* film of InP3 on Si(110): r²SCAN interfacial energy 0.60 J m-2
* PtGe2 on c-BN(001): r²SCAN interfacial energy 4.55 J m-2
* film of Hf2Ga on Ge(111): r²SCAN interfacial energy 0.15 J m-2
* film of HfMo2 on AlGaSb2(110): r²SCAN interfacial energy 0.51 J m-2